Calculated properties

* Fe2MnNi9 (Cmmm, #65), (001) in-plane biaxial strain of +0.8%: PBEsol longest distance from Mn to its first shell of neighbours 2.514 Å, strain normal to the (001) plane -0.913 %